r2SCAN+rVV10 gives Li3Ba3Sm2ScO9 (space group C2/c) a volume of 14.4 Å³/atom.
HSE06 gives cubic barium iron tantalate (space group Fm-3m, No. 225) a net moment of 0.00 μB/atom.